First-principles data

RPBE on r²SCAN+rVV10 geometries gives a shorted capacitor of wurtzite Al0.67Sc0.33N (0001) between Si-ended CoSi2(111) electrodes (8 cation planes thick, ordered alloy with zigzag chains of the rarer cation, fluorite-type CoSi2 strained to fit the film, abrupt single-domain model, polarized from bottom to top, with one N moved from the film's outermost layer into the electrode at the top interface, one per 83 Å², neutral cell) (remark: not checked against measurements; an electrode reconstructed) an energy to move that N into the electrode of 3.70 eV. PBEsol on r²SCAN+rVV10 geometries predicts that a hexagonal wurtzite Al0.67Sc0.33N(0001) slab between the Si-terminated (111) surfaces of two NiSi2 electrodes shorted together (8 cation planes thick, ordered alloy with zigzag chains of the rarer cation, fluorite-type NiSi2 strained to fit the film, abrupt single-domain model, polarized from bottom to top, with one N moved from the film's outermost layer into the electrode at the top interface, one per 83 Å², neutral cell) (remark: not checked against measurements; includes the electrode's rearranging) has an energy to move that N into the electrode of 4.13 eV. PBEsol with a finer k-mesh on r²SCAN+rVV10 geometries predicts that a shorted capacitor of wurtzite AlN (0001) between IrAl(110) electrodes (8 cation planes thick, CsCl-type IrAl strained to fit the film, abrupt single-domain model, polarized from bottom to top, with one N moved from the film's outermost layer into the electrode at the bottom interface, one per 83 Å², neutral cell) (remark: not checked against measurements; the electrode is strained by up to 5.8%; an electrode reconstructed) has an energy to move that N into the electrode of 3.18 eV. spin-polarized r²SCAN+rVV10 on geometries relaxed without spin gives a short-circuited MIM structure (insulator: wurtzite AlN(0001), electrodes: MoSi2(110)) (8 cation planes thick, tetragonal MoSi2 strained to fit the film, abrupt single-domain model, polarized from bottom to top, with one N moved from the film's outermost layer into the electrode at the top interface, one per 75 Å², neutral cell) (remark: not checked against measurements; an electrode reconstructed; includes the electrode's rearranging) an energy to move that N into the electrode of 4.84 eV. PBEsol with a finer k-mesh on r²SCAN+rVV10 geometries gives a shorted capacitor of wurtzite AlN (0001) between O-ended IrO2(101) electrodes (8 cation planes thick, rutile IrO2 strained to fit the film, single domain, polarized from bottom to top, with one N moved from the film's outermost layer into the electrode at the top interface, one per 50 Å², neutral cell) (remark: not checked against measurements; an electrode reconstructed; the vacancy moved or changed its form; the defect is spread over several sites) an energy to move that N into the electrode of -0.66 eV. RPBE on r²SCAN+rVV10 geometries predicts that (0001)-oriented wurtzite AlN between shorted (110)-oriented molybdenum electrodes (8 cation planes thick, bcc Mo strained to fit the film, abrupt single-domain model, polarized from bottom to top, with one N moved from the film's outermost layer into the electrode at the bottom interface, one per 42 Å², neutral cell) (remark: not checked against measurements; includes the electrode's rearranging) has an energy to move that N into the electrode of 2.96 eV. RPBE on r²SCAN+rVV10 geometries gives (0001)-oriented wurtzite AlN between shorted (110)-oriented tungsten electrodes (8 cation planes thick, bcc W strained to fit the film, abrupt single-domain model, polarized from bottom to top, with one N moved from the film's outermost layer into the electrode at the top interface, one per 42 Å², neutral cell) (remark: not checked against measurements) an energy to move that N into the electrode of 3.18 eV.